Computed values

| Compound | Space group | Method | Result | experimental value |
|---|---|---|---|---|
| Li3Fe5O9 | P21 | DFT-r2SCAN | volume 12 Å³ per atom | - |
| Ni3Si | P63/mmc | DFT-r2SCAN | computed band gap 0.0 eV | Ni3Si (Pm-3m): band gap = 0 eV (metallic, no gap) |
| Li2Mn2OSe2 | I4/mmm | DFT-r2SCAN | formation energy -1.4 eV per atom | - |
| CsTaF6 | R-3 | DFT-r2SCAN | density 4.89 g/cm³; energy above competing phases -64 meV/atom; cohesive energy 5.28 eV/atom | - |